Calculated properties

amorphous In-Zn oxide (In:Zn = 1:2), O atom (neighbours Zn at 2.01 Å (which has 4 O), Zn at 2.03 Å (5 O), In at 2.05 Å (4 O), In at 2.25 Å (4 O); 2.44 Å from the defect) at an O vacancy (charge 0; the missing O was bonded to 4 In; nearest metals In at 1.7 Å, In at 1.8 Å, In at 2.5 Å, Zn at 2.9 Å and In at 2.9 Å) / HSE06 on r2SCAN geometries (remark: such values missed their lab check; a learned potential made the glass; includes a lasting rearrangement of the glass) / NQCC C_Q for ¹⁷O: 3.68 MHz / electric-field-gradient (EFG) asymmetry η: 0.33
gaseous BF(NH3), name: amminefluoroboron / ωB97X-D3(BJ) / B-F internuclear distance: 1.275 Å / B-N internuclear distance: 2.808 Å / angle F-B-N: 91 degrees
BCl2* → BCl* + Cl* on Ni(111) / harmonic transition-state theory on optB88-vdW//rev-vdW-DF2 (remark: the same calculation in rev-vdW-DF2 missed its lab check on barriers) / log10 of the forward rate coefficient in s⁻¹ at 200 °C: 11.1 / log10 of the forward rate coefficient in s⁻¹ at 300 °C: 11.3 / log10 of the forward rate coefficient in s⁻¹ at 400 °C: 11.5 / base-10 logarithm of the per-site reverse rate constant in s⁻¹ at 300 °C and unit coverages: 3.9
amorphous In-Ga-Zn oxide (In:Ga:Zn = 1:3:6), O atom (neighbours Zn at 1.87 Å (which has 4 O), In at 2.05 Å (5 O), In at 2.07 Å (6 O); 2.4 Å from the defect) at interstitial H (charge -1; as H on metal; nearest metals Ga at 1.6 Å, Zn at 2.1 Å, In at 2.7 Å, Zn at 3.2 Å and Ga at 3.3 Å) / LAK on r2SCAN geometries (remark: such values missed their lab check; a learned potential made the glass; usually not the lowest form at this charge; includes a lasting rearrangement of the glass) / NQCC C_Q for ¹⁷O: 4.18 MHz / electric-field-gradient (EFG) asymmetry η: 0.27
an isolated pair of neutral Rh and Ta atoms, lowest electronic state found, classical scattering by the repulsive part of the potential, Rh striking Ta at rest, by laboratory energy / scalar-relativistic r2SCAN (remark: not checked against measurements) / nuclear stopping cross section per target atom at a projectile energy of 157 eV: 340 eV Å² / nuclear stopping cross section per target atom at a projectile energy of 471 eV: 698 eV Å² / nuclear stopping cross section per target atom at a projectile energy of 1569 eV: 1400 eV Å² / nuclear stopping cross section per target atom at a projectile energy of 4706 eV: 2380 eV Å²
SiF3* → SiF2* + F* on Ir(111) / rev-vdW-DF2 (remark: not checked against measurements) / reaction energy relative to isolated adsorbed species, without coadsorbate interactions: 1.13 eV
PtSi [Pnma, orthorhombic], (011) slab, outer planes as cut: Si2/Pt2/Pt2/Si2 at depths of 0.0/0.9/1.2/2.1 Å, axes: 5.7 × 3.6 × 6.0 Å / rev-vdW-DF2 (remark: not checked against measurements) / γ_surf: 1.3 J/m²
reaction SiH4* + I* → SiH3* + HI* on Si-terminated TaSi2(10-12) / r2SCAN+rVV10//rev-vdW-DF2 (remark: not checked against measurements; the surface itself rearranges) / reaction energy relative to isolated adsorbed species, without coadsorbate interactions: 1.32 eV